Simulation summary

With SCAN+rVV10, we obtain for a neutral missing Al atom (12-fold site) in Al<sub>2</sub>Fe in Fd-3m, #227 (24-atom supercell) a density of states within about 0.4 eV of the Fermi level of 0.667 states/eV per atom.

With r2SCAN-L, we obtain for Pt<sub>3</sub>HfMg<sub>2</sub> in P-3m1, #164 a density of states within about 0.4 eV of the Fermi level of 0.454 states/eV per atom.

Calculations on Pt replacing Au (site 1 of 3) in Al<sub>3</sub>ZnAu<sub>4</sub>Sr<sub>2</sub> in C222, #21 (substituted fraction x = 1/12) with r²SCAN yield a density of states within about 0.4 eV of the Fermi level of 0.451 states/eV per atom.

With r2SCAN+rVV10, we obtain for Ru<sub>2</sub>CaP<sub>2</sub> in I4/mmm, #139 a density of states within about 0.4 eV of the Fermi level of 0.288 states/eV per atom.